First-principles data

## Lu3Pt2 (R-3)
DFT (r2SCAN) results
heat of formation: -1.17 eV per atom

## TaVCoB5 (Cmcm)
DFT (r2SCAN) results
heat of formation: -0.60 eV per atom

## Ag₂Mn₃O₈ (C2/m)
r²SCAN+U results
heat of formation: -1.30 eV per atom

## MgRu (Pm-3m)
DFT-PBE results
heat of formation: 0.27 eV per atom